First-principles data

With HSEsol, we obtain for CsRb5Te3 in Pnma, orthorhombic a formation energy per atom of -1.09 eV atom⁻¹. With r2SCAN+rVV10, we obtain for Ag2CuSbO4 in P-1, triclinic a formation energy per atom of -0.76 eV atom⁻¹. Calculations on Ca4MgNiSi2 in I4/mcm, tetragonal with r²SCAN yield a formation energy per atom of -0.35 eV atom⁻¹. Calculations on SrGePN3 in Pnma, orthorhombic with r²SCAN yield a formation energy per atom of -0.79 eV atom⁻¹.